According to HSE06 ΔSCF on r2SCAN+rVV10 geometries, an N atom (in C6H18N3Sn; bonded to 2 C and Sn; one of 3 alike) of reacted Sn(NMe2)4 (split into C6H18FN3Sn (with F from the slab, with no bond to the surface) and C2H6N (on Si)) on F-covered Si(100)-p(2×1) with all dimers doubly occupied (one F per dimer Si) (coverage 0.85 per nm²) (remark: its lab check passed, but had no case like this; other products may be lower) has a binding energy Eb of the nitrogen 1s level with respect to the vacuum level of the surface without adsorbates (calibrated to one measured line) of 404.09 eV.

According to DFT (r2SCAN), a vacancy on the Al sublattice paired with a La atom occupying an Al lattice site (VAl–LaAl) in alpha-aluminium oxide (R-3c) (charge -3) has a Bader charge of one Al atom 1.0 Å from the defect center of 2.51 e, a Bader charge of one O atom 1.1 Å from the defect center of -1.61 e, a Bader charge of one O atom 1.8 Å from the defect center of -1.67 e, a Bader charge of one O atom 2.1 Å from the defect center of -1.67 e, a Bader charge of one O atom 2.2 Å from the defect center of -1.67 e and a Bader charge of one O atom 2.5 Å from the defect center of -1.67 e.

According to B3LYP-D4/C-PCM, the aqueous cleavage of the Ge-Si bond of Ge(OH)-Si at a corner of a ten-atom cage cut from silicon and capped with H, as on a (111) face, with Si elsewhere (a cluster model of SiGe) by F⁻ (3 further explicit waters, etchant at 1 mol/L, direct path with no adduct) (remark: this method missed its lab check; ωB97M-V's barriers for Ge and SiGe are far above those from measured etch rates) has a ΔG at 25 °C from the lower to the upper of the two points defining the ωB97M-V barrier of 148.0 kJ/mol.

At the harmonic transition-state theory on RPBE//rev-vdW-DF2 level, the reaction Ni(CH2CHCH2)(Cp)* → Ni(cyclo[CCHCHCHCH])(CH2CHCH2)* + H* on Ni/Si-terminated NiSi(111) precovered with 5.2 Cl per nm² (1.16 nm² cell) (remark: the layer rearranges into a higher form than its reference, and a lower one may exist; the search may have missed a lower arrangement of the layer; may be too fast, as any rise to the separated fragments isn't counted; the reactant is unbound in this method, so this means little) shows a log10(kf/s⁻¹) at 200 °C of -5.0, a log10(kf/s⁻¹) at 300 °C of -2.1 and a log10(kf/s⁻¹) at 400 °C of 0.0.

According to harmonic transition-state theory on rev-vdW-DF2, the reaction Ru(hfac)2(CO)2* → Ru(CF3C(O)CC(CF3)O)(hfac)(CO)2* + H* on Ru(0001) precovered with 3.8 CO per nm² (1.59 nm² cell, hfac: hexafluoroacetylacetonate) (remark: this method missed its lab check on clean surfaces' barriers; the barrier may be too high, as the path starts above the reactants' lowest state; may be too fast, as any rise to the separated fragments isn't counted) has a log10(kf/s⁻¹) at 200 °C of 2.4, a log10(kf/s⁻¹) at 300 °C of 4.1 and a log10(kf/s⁻¹) at 400 °C of 5.4.

According to DFT (LDA), polar o-Hf0.5Zr0.5O2 with 6.25% of the cations replaced by Ba and 3.12% of the O sites left vacant as compensation ((001) film at 0% biaxial strain, one quasi-random Hf15Zr15Ba2O62 cell, single domain, axis 1 the long one and 3 along the polarization as counted from fluorite) (remark: not checked against measurements) has a piezoelectric constant e33 of -1.77 C m⁻², a piezoelectric constant e31 of -1.17 C m⁻², a piezoelectric constant e32 of -1.91 C m⁻², a piezoelectric constant e15 of -0.19 C m⁻² and a piezoelectric constant e24 of 0.55 C m⁻².

According to DFT (PBEsol), the band of the Ti-Cl stretch of Cl bonded to Mo and Ti (one mode per cell) at the reacting site after the step TiCl2* → TiCl* + Cl* (earlier: TiCl4 dissociates at its bond to Cl, then the fragment gives Cl to the face) on adsorbate-free Mo(110) (1.1 nm² cell) (remark: the product may have lower forms) has an average bond length for the stretching mode of 2.315 Å.

At the r2SCAN with half a core hole level, an O atom (neighbours Ga at 1.83 Å (which has 4 O), Ga at 1.88 Å (4 O), Ga at 1.90 Å (4 O)) in Ga-Zn-O in the amorphous phase (Ga:Zn at. ratio 1:1) (defect-free, quenched sample 6, 1 eV broadening, energy scale calibrated to ZnO's measured peak) (remark: such values missed their lab check; a learned potential made the glass) shows an O K-edge XANES onset energy at σ = 0.25 Mb of 532.92 eV, an absorption-weighted mean photon energy ⟨E⟩ at the O K edge from 528 to 548 eV of 539.67 eV, a photon energy of the 1st of 2 absorption maxima at the oxygen K edge of 535.5 eV and an O K-edge absorption peak energy (2nd of 2 peaks) of 539.2 eV.